ordered AlP0.75As0.25 (R3m) | HSE06 (remark: doubtful: it includes the strain energy of another functional's geometry) | formation energy: -0.70 eV per atom
Cu2ZnGeS3Te (Aem2) | optPBE-vdW (remark: doubtful: it includes the strain energy of another functional's geometry) | formation energy: -0.41 eV per atom
Mg7Li (P-6m2) | HSE06 (remark: doubtful: it includes the strain energy of another functional's geometry) | formation energy: -0.02 eV per atom
MgGa2S2Se2 (P1) | r2SCAN | formation energy: -1.01 eV per atom
Ti3VMoC5 (Cm) | HSE06 | formation energy: -0.74 eV per atom
NiRhAl2 (Fm-3m) | HSE06 | formation energy: -0.96 eV per atom
La2FeNiO6 (R-3) | LDA (remark: doubtful: it includes the strain energy of another functional's geometry) | formation energy: -2.65 eV per atom
BaSr2O3 (C2/m) | optPBE-vdW (remark: doubtful: it includes the strain energy of another functional's geometry) | formation energy: -2.92 eV per atom
ordered K2CuP0.5Sb0.5 (Amm2) | WC (remark: doubtful: it includes the strain energy of another functional's geometry) | formation energy: -0.31 eV per atom
C9Si7 (P3m1) | HSE06 (remark: doubtful: it includes the strain energy of another functional's geometry) | formation energy: 0.53 eV per atom
ordered As2Se0.5S0.5 (P-3m1) | rVV10 | formation energy: -0.04 eV per atom
MnSnS4 (P2/m), moments aligned ferromagnetically | r²SCAN+rVV10 | formation energy: -0.67 eV per atom
FeRh2In (P4/mmm) | RPA@PBEsol (remark: doubtful: it includes the strain energy of another functional's geometry) | formation energy: -0.33 eV per atom
ordered Mg0.5Cd0.5S0.25Se0.75 (P3m1) | PBEsol | formation energy: -0.91 eV per atom
BeZn6Se7 (R3m) | PBEsol | formation energy: -0.67 eV per atom
Fe2Te3 (R-3) | MS-B86bl (remark: doubtful: it includes the strain energy of another functional's geometry) | formation energy: -0.07 eV per atom